Relaxed structures from a DFT study of P on C's site next to P on Si's site in SiC (P63mc); 4H polytype, on the hexagonal site of C and the quasi-cubic site of Si

They can include metastable forms, forms that only their symmetry keeps from distorting, and reference structures, such as a clean host or a free molecule. Many lattices were held, and may come from another functional. Learned potentials proposed many of the starting structures, and made any amorphous part.

A supercell with the defect (79 C, 2 P and 79 Si atoms, charge +1, net moment 1 μB), relaxed in HSE06:
160
Lattice="-6.1558 10.6622 0 7.6948 -2.6655 -10.0772 -12.3116 -5.3311 0" pbc="T T T"
Si -1.55 -2.636 -10.076
Si -6.17 -0.001 -10.071
Si -3.044 -0.003 -10.058
Si -1.509 2.641 -10.057
Si -3.084 5.345 -10.068
Si -0.009 5.322 -10.075
Si 0.004 -5.104 -9.991
Si -7.887 2.552 -9.994
P -4.281 2.474 -9.934
C -6.156 -5.331 -8.194
C -3.078 -5.327 -8.193
C -7.692 -2.66 -8.194
C -4.617 -2.663 -8.193
C -1.539 -2.659 -8.184
C 1.539 -2.657 -8.187
C 4.61 -2.667 -8.192
C -9.245 -0.003 -8.188
C -6.155 0.005 -8.192
C -3.072 -0.011 -8.176
C -0.001 0.003 -8.189
C 3.078 0.005 -8.193
C -10.784 2.662 -8.189
C -4.596 2.657 -8.173
C -1.521 2.671 -8.174
C 1.54 2.665 -8.19
C -3.081 5.332 -8.187
C -0.004 5.332 -8.186
C -7.729 2.653 -8.146
C -6.159 5.366 -8.145
Si -4.618 -6.222 -7.57
Si -6.155 -3.552 -7.572
Si -3.08 -3.548 -7.558
Si -7.702 -0.884 -7.566
Si -4.613 -0.893 -7.557
Si 1.537 -0.882 -7.564
Si 4.613 -0.889 -7.571
Si -6.173 1.769 -7.554
Si -3.04 1.758 -7.552
Si 0.009 1.777 -7.55
Si 3.078 1.781 -7.568
Si -1.535 4.442 -7.551
Si 1.53 4.436 -7.555
Si -7.706 4.451 -7.551
Si -4.618 4.464 -7.55
Si -3.083 7.116 -7.556
Si -0.011 7.107 -7.558
Si -0.003 -3.521 -7.528
Si -1.537 -0.889 -7.548
Si -9.267 1.762 -7.528
C -7.699 -6.221 -5.676
C -9.236 -3.551 -5.673
C -6.157 -3.552 -5.677
C -3.082 -3.553 -5.663
C -10.779 -0.89 -5.66
C -7.699 -0.873 -5.678
C -4.622 -0.888 -5.662
C -1.543 -0.889 -5.656
C 1.526 -0.892 -5.675
C -12.319 1.777 -5.661
C -6.153 1.783 -5.669
C -3.075 1.774 -5.657
C 0 1.776 -5.657
C -10.764 4.436 -5.681
C -7.698 4.444 -5.662
C -4.618 4.44 -5.665
C -1.543 4.444 -5.659
C -3.084 7.11 -5.661
C -9.246 1.774 -5.647
C -6.162 7.116 -5.646
Si -6.143 -5.338 -5.091
Si -7.696 -2.645 -5.08
Si 3.061 -0.005 -5.079
Si -4.62 -2.663 -5.046
Si -1.545 -2.662 -5.032
Si -9.24 -0.001 -5.037
Si -6.157 0.005 -5.045
Si -3.08 0 -5.036
Si -0.005 0 -5.039
Si -10.78 2.666 -5.039
Si -7.698 2.667 -5.042
Si -4.611 2.666 -5.039
Si -1.538 2.666 -5.035
Si 1.537 2.666 -5.04
Si -9.235 5.333 -5.044
Si -6.159 5.333 -5.039
Si -3.078 5.334 -5.038
Si -0.004 5.332 -5.037
Si -4.621 8.001 -5.037
Si -1.544 7.998 -5.045
C -9.255 -5.342 -3.19
C -7.694 -2.639 -3.192
C -6.157 0.008 -3.155
C -7.694 2.667 -3.156
C -4.616 2.67 -3.152
C -12.291 5.321 -3.205
C -6.158 5.331 -3.152
C -10.771 -2.666 -3.144
C -4.622 -2.665 -3.148
C -12.311 0.003 -3.147
C -9.234 0.003 -3.149
C -3.082 -0.002 -3.147
C -0.004 -0.002 -3.149
C -13.852 2.671 -3.146
C -10.775 2.67 -3.146
C -1.538 2.667 -3.147
C -9.235 5.331 -3.15
C -3.079 5.335 -3.15
C -7.701 7.996 -3.145
C -4.623 7.997 -3.149
Si -7.693 -4.44 -2.754
Si -10.781 -4.443 -2.528
Si -12.312 -1.774 -2.519
Si -9.235 -1.769 -2.527
Si -6.154 -1.763 -2.53
Si -3.08 -1.777 -2.52
Si -13.85 0.89 -2.522
Si -10.772 0.892 -2.518
Si -7.695 0.894 -2.522
Si -4.616 0.896 -2.523
Si -1.544 0.89 -2.522
Si -15.4 3.55 -2.528
Si -12.31 3.56 -2.542
Si -9.228 3.553 -2.522
Si -6.155 3.555 -2.522
Si -3.076 3.558 -2.522
Si -10.773 6.219 -2.544
Si -7.693 6.219 -2.518
Si -4.62 6.218 -2.522
Si -6.163 8.884 -2.52
C -10.814 -4.445 -0.625
C -12.31 -1.774 -0.624
C -9.251 -1.742 -0.626
C -6.136 -1.726 -0.626
C -13.841 0.902 -0.627
C -10.772 0.899 -0.622
C -7.695 0.896 -0.625
C -4.61 0.907 -0.627
C -1.557 0.889 -0.627
C -15.424 3.515 -0.624
C -12.288 3.548 -0.616
C -9.217 3.548 -0.63
C -6.152 3.553 -0.627
C -3.071 3.565 -0.627
P -13.769 6.18 -0.585
C -10.75 6.206 -0.617
C -7.688 6.215 -0.623
C -4.622 6.205 -0.627
C -9.242 8.875 -0.624
C -6.169 8.881 -0.624
Si -10.778 -2.661 0.001
Si -15.386 0.004 -0.005
Si -12.308 0.005 -0.002
Si -6.144 0.043 0.001
Si -3.089 -0.001 -0.003
Si -0.041 -0.008 -0.002
Si -7.686 2.667 -0.003
Si -4.61 2.678 -0.005
Si -1.541 2.668 -0.006
Si -6.156 5.322 -0.003
Si -4.651 7.963 0
